DFT results

| compound | symmetry | system | theory | remark | result |
|---|---|---|---|---|---|
| zinc-blende GaAs | F4̄3m, no. 216 | Co_Ga, charge state -1, 3 unpaired electrons | HSE06 hybrid DFT | its small supercell probably lowers the symmetry | on-site force constant of Co (in any direction) 9.4 eV/Å² |
| amorphous multicomponent oxide with In, Ga and Zn cations in a mole ratio of 10:1:1 | - | 105 O atoms, defect-free, melt-quenched sample 3 | r2SCAN meta-GGA | such values missed their lab check; a learned potential made the glass | mean size of the quadrupole coupling C_Q of ¹⁷O (over all) 2.95 MHz; mean size of the quadrupole coupling C_Q of ¹⁷O (over the 29 bonded to 3 metals) 4.42 MHz; mean size of the quadrupole coupling C_Q of ¹⁷O (over the 76 bonded to 4 metals) 2.38 MHz |
| gaseous InH2 | - | name: indium dihydride | ωB97X-D3(BJ) | - | In-H distance (center to ligand) 1.749 Å; H-In-H angle 121 degrees |
| polar Pca2₁ ZrO₂ with cation-site fractions of 6.25% Y and 6.25% Nb | - | (001) film, biaxial strain ε = 0%, one quasi-random cation arrangement in a Zr₂₈Y₂Nb₂O₆₄ cell | r2SCAN+rVV10 | - | volume per cation site 34.04 Å³; mean polar displacement of the anions from their fluorite sites 0.285 Å; mean in-plane stress (positive if tensile) 0.0 GPa |
| amorphous oxide of In and Ga in the atomic ratio 1:1 | - | In atom (bonded to 5 O; 3.86 Å from the defect) at interstitial H (charge -1; as a hydroxyl; nearest metals Ga at 2.5 Å, In at 2.6 Å, Ga at 2.8 Å, In at 3.2 Å and In at 3.3 Å) | r2SCAN meta-GGA | not checked against measurements; a learned potential made the glass; metals trap two of the electrons, and in HSE06 such forms are almost never as stable as charge +1; without the cell's charged background, about 0.2 eV higher per unit of positive charge; with the core hole its sign may differ | initial-state In 1s binding-energy shift (relative to its element's mean in the defect-free film) -0.06 eV; initial-state In 1s binding-energy shift (relative to the same atom without the defect) -0.13 eV |
| gas-phase dissociative ionization e⁻ + ScCl3(NHMe2) → ScCl2(NHMe2)⁺ + Cl + 2 e⁻ | - | - | PBE0-D3(BJ)//ωB97X-D3(BJ) | not checked against measurements | thermochemical threshold energy at 0 K 11.26 eV |
| a-SiO₂ (4.1 OH/nm²) | - | reaction O-H* + Ru(dmbd)(CO)3 → O-Ru(CO)3(dmbd·H)* (Ru(dmbd)(CO)3 = tricarbonyl(2,3-dimethylbutadiene)ruthenium) at a full inhibitor layer of trimethoxy(propyl)silane (bound by Si(nPr)(OMe)3 + H* → SiC5H13O2* + CH4O; 2.8 per nm²), 1.45 nm² supercell | optB88-vdW//r2SCAN+rVV10 | not checked against measurements; from a constrained structure, not a true saddle; one patch of a glass that a learned potential made; the slab has a lower form | transition-state energy (relative to the separated reactants) 4.72 eV; activation barrier (from the adsorbed state) 5.50 eV |
| an isolated pair of neutral Fe and Tl atoms | - | lowest electronic state found, classical scattering by the repulsive part of the potential, by centre-of-mass energy | scalar-relativistic CCSD(T) | not checked against measurements; less sure, as one determinant describes the pair poorly | momentum-transfer cross section (at 100 eV) 4.79 Å²; momentum-transfer cross section (at 300 eV) 2.97 Å² |
| wurtzite Al0.67Sc0.33N with Zn on 2.08% of the cation sites and Hf on 2.08% of the cation sites | - | stress-free, one quasi-random Al30Sc16HfZnN48 cell | r2SCAN+rVV10 | this method missed its lab check | electromechanical coupling kt² 22.1 % |
| RuSi | Pm3̄m, no. 221 | brittle cleavage parallel to the (100) crystallographic plane, stepped cut, 4.12 × 4.12 Å cell | r2SCAN meta-GGA | not checked against measurements; r2SCAN probably overstates the clean faces' magnetism | relaxed work of separation (both faces together, for the lowest structure found in r2SCAN) 3.72 J/m² |
| the reaction BCl* → B* + Cl* on Mo(111) | - | - | rev-vdW-DF2 | the saddle has no imaginary mode on a rigid slab; the saddle is mainly another motion than the bond's breaking | B-Cl distance in the transition state (breaking bond) 1.93 Å; net Bader charge on the adsorbate in the transition state -0.89 e; zero-point correction to the forward barrier -0.01 eV |
| single Mo adatom on the Co_0.75Cu_0.25 top layer of Co(0001) | - | - | transition-state theory on RPBE | not checked against measurements; functionals disagree on its spin; the added element's arrangement is assumed | rate per path of hopping in the easiest direction (25 °C) 0.00023 s⁻¹; rate per path of hopping in the easiest direction (100 °C) 0.46 s⁻¹; rate per path of hopping in the easiest direction (250 °C) 2700 s⁻¹; rate per path of hopping in the easiest direction (400 °C) 320000 s⁻¹ |
| monoclinic HfO₂ | - | Mo_Hf, N↑ − N↓ equivalent to 1 μB at q = +1 and 2 μB at q = 0 | HISS + one-dimensional multiphonon theory with HSE06 coupling | the host also self-traps holes; from an extrapolated curve; such values missed their lab check badly, and real capture can be far faster | direct multiphonon capture cross-section at 300 K (hole capture at charge 0) 1.2e-22 cm² |
| reaction H2* → 2 H* on Si-terminated CoSi2(111) precovered with 2.0 Co(Cp) per nm² | - | surface cell area 1.49 nm² | r2SCAN+rVV10//rev-vdW-DF2 | not checked against measurements | reaction energy (each species adsorbed separately) -0.74 eV |
| 4H-SiC | P6₃mc, no. 186 | Hf_C, site 2b, first coordination shell 4 × Si, average site–Si distance 1.88 Å | DD-RSH-CAM | - | zero phonon line (hole capture at charge +1) 2.03 eV; relaxation energy (hole capture at charge +1) 0.30 eV; mean phonon energy (hole capture at charge +1) 78 meV; lower bound on the Huang Rhys factor (hole capture at charge +1) 3.8; classical barrier to nonradiative capture (hole capture at charge +1) 2.54 eV; emission peak if radiative (hole capture at charge +1) 1.73 eV |
| surface reaction Al(CH₃)₃I_ads → Al(CH₃)₃_ads + I_ads on Al₃Sc(111), Al/Sc termination | - | - | rev-vdW-DF2 | - | Al-I distance in the transition state (breaking bond) 3.51 Å; magnitude of the transition state's imaginary frequency (rigid slab) 36 cm-1; net Bader charge on the adsorbate in the transition state -0.77 e; zero-point correction to the forward barrier -0.01 eV |